## the gas-phase dissociative ionization e⁻ + TeMe → Te⁺ + CH3 + 2 e⁻
PBE0-D3(BJ)//ωB97X-D3(BJ) results
remark: not checked against measurements
thermochemical threshold at 0 K: 11.28 eV

## alpha-aluminum(III) oxide, Os_Al, net magnetization 1 μB (q = 0), 0 μB (q = -1)
HSE06 hybrid DFT results
(-/0) level relative to the valence band maximum: 4.94 eV
(-/0) level's depth below the conduction band minimum: 3.18 eV